DFT-r2SCAN predicts that a Zn atom (bonded to 4 O; to 5 O without the defect; 2.45 Å from the defect) at an O vacancy (charge +2; the missing O was bonded to 1 In, 1 Ga and 2 Zn; nearest metals In at 2.3 Å, Zn at 2.4 Å, Zn at 2.5 Å, Ga at 2.8 Å and Zn at 3.4 Å) in amorphous InGaZnO4 of low density (5.24 g/cm³) (remark: such values missed their lab check; a learned potential made the glass) has a ⁶⁷Zn NQCC (C_Q) of -22.5 MHz and an EFG asymmetry parameter η of 0.44.